Crystal	Symmetry	System	Theory	Remark	Static dielectric constant κ
O1-NiO2	P-3m1	+0.5% biaxial strain in the (0001) plane	PBE+D3(BJ)	doubtful	16.0